Calculated properties

- Nb2Ta3N5 [P-6m2], neutral native nitrogen interstitial, 40 atoms per supercell, pure elements as reference: PET-OMat-S (machine-learned potential) defect formation enthalpy ΔH_f 4.11 eV